Calculated properties

Q: What does HSE06 hybrid DFT give for Nb (#229) (under uniaxial strain of +0.75% in the [001] direction)?
A: The calculated Eg is 0.00 eV.
Experimentally, unstrained Nb (Im-3m) has a band gap of 0 eV (a metal, no gap).

Q: What does evGW0@r2SCAN give for Na2MgCl4 (#65)?
A: The calculated Eg is 8.72 eV.

Task: estimate the r2SCAN+D3(BJ) result for Ti3Zn2Al (#65).
Answer: calculated Eg 0.00 eV

Q: What does rVV10 give for Pt2S2SeTe (#6) (sheared by +2.25% between the [010] and [100] axes)?
A: The calculated Eg is 0.00 eV.